Q: What does r²SCAN with half a core hole give for an O atom (neighbours Ga at 1.88 Å (which has 5 O), Ga at 1.89 Å (5 O), Ga at 1.98 Å (4 O); 2.93 Å from the defect) at an O vacancy (charge 0; the missing O was bonded to 3 Ga; nearest metals Ga at 1.4 Å, Ga at 1.7 Å, Ga at 2.8 Å, Ga at 3.1 Å and Ga at 3.3 Å) in a-In-Ga-O (cation ratio In:Ga = 1:5) (1 eV broadening applied, energy calibrant: measured ZnO peak) (remark: such values missed their lab check; a learned potential made the glass; includes a lasting rearrangement of the glass)?
A: The onset of the O K-edge absorption (where the cross-section reaches 0.25 Mb) is 531.37 eV, the centroid of the O K-edge absorption (over 528 to 548 eV) is 539.58 eV, the peak energy of the O K-edge absorption (1st of 4 peaks) is 534.7 eV, the peak energy of the O K-edge absorption (2nd of 4 peaks) is 536.4 eV, the peak energy of the O K-edge absorption (3rd of 4 peaks) is 539.6 eV and the peak energy of the O K-edge absorption (4th of 4 peaks) is 542.2 eV.

Task: estimate the HSE06 on r²SCAN+rVV10 geometries result for Y,Nb-codoped polar orthorhombic ZrO₂ (Pca2₁) with 6.25% Y and 6.25% Nb on the cation sites (uniform switching through the tetragonal structure, (001) film, ε_biax = +2%, one quasirandom Zr₂₈Y₂Nb₂O₆₄ cell) (remark: the band's highest image may be no saddle; the tetragonal structure is no minimum here, so the path may pass by others).
Answer: calculated band gap (at the transition state) 4.91 eV

Q: What does RPBE on rescaled r²SCAN geometries give for the O interstitial in Ti₂CN (I4₁/amd) (most stable site, O takes a site of N and pushes that atom out, O next to 6 Ti and 1 C, one N atom moved from its own site to a site of C, host C displaced off the lattice sites, O taken from H2O with release of H2) (remark: not checked against measurements; the lowest interstitial has a host atom off its site, which may take a high barrier to reach; in the undisturbed crystal it would dissolve less, bind to vacancies much more strongly and perhaps move faster)?
A: The solution energy (without zero-point energy) is 3.23 eV and the solution energy (with zero-point energy from r2SCAN) is 3.01 eV.

Task: estimate the HSE06 ΔSCF on r²SCAN+rVV10 geometries result for a C atom (in a molecule with no bond to the surface; bonded to 3 H and C; 0.7 Å below the adsorbate-free surface's top heavy atom; one of 2 alike) of intact adsorbed (3-aminopropyl)triethoxysilane on a-SiO₂ with OH coverage of 4.1 nm⁻² (surface coverage 0.69 nm⁻²) (remark: not checked against measurements; one small patch, and a learned potential made the glass; the surface is metastable, as it has a lower form).
Answer: core-level C 1s binding-energy shift (relative to C bonded to 3 H and C in gaseous APTES) -0.13 eV

Q: What does DD-PBE0 on HSE06 geometries give for C on Si's site next to In on Si's site in diamond cubic Si (Fd-3m) (charge 0, spin 1/2, about Cs symmetry, nucleus: Si with 4 Si at 2.34 to 2.36 Å, 2.34 Å from the atom with the most spin, mean of 2 alike) (remark: the cell is far too small for this state)?
A: The net spin on the atom (in its Voronoi cell) is 0.024 electrons.

Task: estimate the HSE06 on r²SCAN geometries result for an O atom (bonded to 3 In and 1 Ga; to 3 In without the defect; 3.11 Å from the defect) at interstitial H (charge -1; as a hydroxyl; nearest metals Zn at 2.5 Å, In at 2.5 Å, Zn at 2.5 Å, Zn at 2.6 Å and In at 2.7 Å) in amorphous mixed oxide of indium, gallium and zinc in the atomic proportions 2:1:3 (remark: such values missed their lab check; a learned potential made the glass; it may ionize in a larger cell; metals trap two of the electrons, and in HSE06 such forms are almost never as stable as charge +1).
Answer: quadrupole coupling C_Q of ¹⁷O -2.48 MHz

Task: estimate the harmonic transition-state theory on RPBE//rev-vdW-DF2 result for the dissociation of surface-bound SiI₂OCH(CH₂N(CH₃)₂)(CH₃) into surface-bound SiIOCH(CH₂N(CH₃)₂)(CH₃) and I on Ni/Si-terminated NiSi(010) (axes b < a < c) (remark: the surface itself rearranges; may include a sideways shift of the top layer, which this method favours).
Answer: log10 of the forward rate constant in s⁻¹ (200 °C) 11.0, log10 of the forward rate constant in s⁻¹ (300 °C) 11.3 and log10 of the forward rate constant in s⁻¹ (400 °C) 11.5

Task: estimate the r²SCAN+rVV10 result for a free-standing (111) film of 4 cation layers cut from polar orthorhombic (Pca21) HfO2 (polar axis c, with 4 H2O taken up on each face and 1 × (H⁺ taken off on the positive face and H⁺ added on the negative face) per 45 Å² cell) (remark: not checked against measurements).
Answer: surface stress along the cell's 7.11 Å edge (positive if tensile) -0.08 N/m, surface stress perpendicular to the cell's 7.11 Å edge (positive if tensile) 0.30 N/m and magnitude of the shear surface stress along the cell's 7.11 Å edge 0.35 N/m

Task: estimate the HSE06 ΔSCF on r²SCAN+rVV10 geometries result for a surface Zn atom (bonded to 4 O; 2.5 Å below the adsorbate-free surface's top heavy atom; one of 2 alike) beside the adsorbed product of the step O-InCl2* + H2O → O-InCl(OH)* + HCl (earlier: InCl3 monomer binds at O-H and loses Cl as HCl) on a-InGaZnO₄ with OH coverage of 6.9 nm⁻² (surface coverage 0.86 nm⁻²) (remark: its lab check passed, but had no case like this; one small patch, and a learned potential made the glass; the surface is metastable, as it has a lower form; the product may have lower forms).
Answer: core-level Zn 2p3/2 binding-energy shift (relative to the substrate's own line) -0.16 eV

Task: estimate the r2SCAN result for the rearranged defect that began as N on Al's site in Ni5Al3 (Cmmm) (begun on the 4j Al site, with the a axis shorter than b) (remark: a host atom left its site as it relaxed).
Answer: relaxation volume (192-site supercell) 1.3 Å³, distance from the defect atom to the nearest Ni atom 1.79 Å and distance from the N defect atom to the center of the site where it began 1.53 Å

Task: estimate the r²SCAN ΔSCF result for the mean line of the regular W atoms inside the electrode in a stack of W(110)/a-Al₂O₃/W(110) (remark: one small model of the interface; the stack has a lower, rebuilt form).
Answer: core-level W 4f7/2 binding energy (from the Fermi level, calibrated to one measured line) 31.10 eV

Q: What does HSE06 give for Al-site Hf near the a-HfO₂/a-Al₂O₃ interface (within a-Al₂O₃, 0.4 Å beyond interface 1, first shell of 5 O) (remark: one site in one model; not converged with the cell's size; this method missed its lab check)?
A: The transition level above valence band of amorphous Al2O3 (0/-1) is 4.64 eV and the transition level below conduction band of amorphous Al2O3 (0/-1) is 0.80 eV.

Task: estimate the r2SCAN result for an In atom (neighbours O at 2.07, 2.11, 2.20, 2.23 and 2.36 Å; H at 1.79 Å; nearest metal Ga at 2.92 Å; 1.79 Å from the defect) at interstitial H (charge -1; as H on metal; nearest metals In at 1.8 Å, Ga at 2.0 Å, Zn at 2.0 Å, Ga at 2.8 Å and Ga at 3.1 Å) in amorphous mixed oxide of indium, gallium and zinc in the atomic proportions 3:2:1 (remark: such values missed their lab check, which had only other elements; a learned potential made the glass; usually not the lowest form at this charge; the sign means little, as η is near 1).
Answer: quadrupole coupling C_Q of ¹¹⁵In -239 MHz and field-gradient asymmetry η 0.97

Task: estimate the r2SCAN result for an In atom (neighbours O at 2.09, 2.14, 2.21 and 2.23 Å; H at 2.14 Å; nearest metal In at 3.17 Å; 1.76 Å from the defect) at an O vacancy with one H 3.1 Å away (charge 0; as H on metal; the missing O was bonded to 3 In and 1 Zn; the metals nearest to the vacant site are In at 1.8 Å, In at 2.2 Å, In at 2.2 Å, In at 3.4 Å and In at 3.5 Å) in amorphous In-Zn oxide (In:Zn = 2:1) (remark: not checked against measurements; a learned potential made the glass; the structure isn't a minimum in HSE06; this method's Ga and In couplings were 30 to 70% too small in two measured radicals; the isotropic part lacks core polarization; this form is never the stable one in HSE06).
Answer: isotropic ¹¹⁵In hyperfine coupling 1246 MHz, principal ¹¹⁵In hyperfine value (smallest in size) 1193 MHz, principal ¹¹⁵In hyperfine value (middle in size) 1194 MHz and principal ¹¹⁵In hyperfine value (largest in size) 1351 MHz

Task: estimate the r²SCAN-D4//ωB97X-D3(BJ) result for gaseous Mo(OH)3Cl (remark: the singlet is spin-contaminated, so the true gap may be twice this).
Answer: energy of the singlet relative to the triplet 45.2 kJ/mol

Q: What does r2SCAN give for a Ga atom (bonded to 4 O; 3.96 Å from the defect) at an O vacancy holding one H (charge +1; as H on metal; the missing O was bonded to 1 In, 2 Ga and 1 Zn; nearest metals Ga at 1.8 Å, Zn at 2.2 Å, In at 2.4 Å, Ga at 3.1 Å and Zn at 3.5 Å) in amorphous mixed oxide of indium, gallium and zinc in the atomic proportions 2:3:1 (remark: not checked against measurements; a learned potential made the glass; includes a lasting rearrangement of the glass; without the cell's charged background, about 0.2 eV higher per unit of positive charge; with the core hole its sign may differ)?
A: The initial-state Ga 1s binding-energy shift (relative to its element's mean in the defect-free film) is 0.14 eV and the initial-state Ga 1s binding-energy shift (relative to the same atom without the defect) is 0.08 eV.

Q: What does ωB97M-V//ωB97X-D3(BJ) give for the gas-phase reaction Hf(CH3O)(MeCp)2(CH3) + Si(NH2)4 → Hf(CH3O)(MeCp)(CH3)(NH2) + Si(NH2)3(cyclo[C(CH3)CHCHCHCH]) (second reactant: a molecular model of an amino group; surface modeled: silicon nitride) (remark: not checked against measurements; the saddle lies below the separated products; another of the model's groups binds in the highest saddle, which may lie too low)?
A: The activation enthalpy at 298 K (from separated reactants, singlet path) is 119.8 kJ/mol.

Q: What does PW6B95-D3(BJ)//ωB97X-D3(BJ) give for gaseous Mo(OH)4 (remark: the singlet is spin-contaminated, so the true gap may be twice this)?
A: The energy of the singlet relative to the triplet is 25.5 kJ/mol.

Task: estimate the r2SCAN result for substitutional Li on the Al site adjacent to a N-site vacancy in wurtzite aluminum nitride (P6₃mc) (charge +1, atom: Li with 3 N at 1.92 to 1.95 Å, part of the defect).
Answer: Bader charge of Li (ground state) 0.82 e

Task: estimate the HSE06-D3(BJ)//r²SCAN+rVV10 result for a neutral Se atom on Ge's site in H-covered Ge(110) (1.36 nm² cell) (remark: r2SCAN+rVV10 missed its lab check; the dopant has lost some of that site's bonds).
Answer: segregation energy from the sixth atomic layer to the top atomic layer (negative if favourable) -0.91 eV and segregation energy from the sixth atomic layer to the top atomic layer, with that site's H gone to the gas as ½ H2 (negative if favourable) -1.33 eV

Q: What does DD-RSH-CAM give for the Ti interstitial in Al₇BN₈ (Cm) (ordered alloy) (remark: a lower state may be missing; less sure for a partly filled d or f shell; this method missed its lab check)?
A: The transition level above valence band (0/-2) is 4.29 eV and the transition level below conduction band (0/-2) is 1.60 eV.

Q: What does PBEsol on HSE06 geometries give for substitutional Ca on the Ga site adjacent to substitutional Zn on the Ga site in monoclinic gallium(III) oxide (charge -1, spin 1/2, on the Ga site with 4 O at a mean 1.84 Å and the Ga site with 6 O at a mean 2.00 Å, about C1 symmetry, nucleus: Ga with 4 O at 1.83 to 1.87 Å, 3.43 Å from the atom with the most spin) (remark: the isotropic part lacks core polarization)?
A: The isotropic ⁶⁹Ga hyperfine coupling a is -18.9 MHz and the axial ⁶⁹Ga hyperfine coupling b (A∥ = a + 2b) is 0.60 MHz.

Task: estimate the RPBE on rescaled rev-vdW-DF2 geometries result for subsurface interstitial H under the Si/Ti-terminated Ti5Si3(0001) surface (2.1 H atoms/nm², most stable site up to 2.15 Å deep) (remark: the same calculation in rev-vdW-DF2 missed its lab check on pure metals).
Answer: absorption energy (H taken from gaseous ½ H2, negative if exothermic) -0.33 eV and energy relative to H on the surface 0.84 eV

Q: What does r²SCAN+rVV10 give for a freestanding Hf₀.₅Zr₀.₅O₂ membrane with (1̄11) faces and 6 cation layers, derived from the monoclinic P21/c polymorph (hafnium and zirconium occupying alternate planes, 2 H₂O added to each face of the 44 Å² cell) (remark: the same calculation in HSE06 missed its lab check; sensitive to the arrangement of H; the k-mesh can miss a band edge)?
A: The ionisation energy (from the bulk band edge, face with the higher vacuum level) is 6.59 eV and the ionisation energy (from the bulk band edge, face with the lower vacuum level) is 6.55 eV.